Simulation summary

Compound; Case; Theory; Remark; Core-level Ru 3d5/2 binding energy (from the Fermi level, calibrated to one measured line) [eV]; Core-level Ru 3d5/2 binding-energy shift (relative to the substrate's own line) [eV]; Initial-state part of the Ru 3d5/2 shift (relative to the substrate's own line) [eV]; Final-state (screening) part of the Ru 3d5/2 shift (relative to the substrate's own line) [eV]
Ru(0001)-p(2×2)-O (θ = 1/4, hcp sites); "surface Ru atom (bonded to H and 9 Ru; 1.2 Å below the adsorbate-free surface's top heavy atom; one of 2 alike) beside intact adsorbed ZnEt2, 0.57 nm⁻² coverage"; r²SCAN ΔSCF on r²SCAN+rVV10 geometries; "its lab check passed, but had no case like this; at best metastable, as a reacted form is lower"; 279.56; -0.43; -0.40; -0.03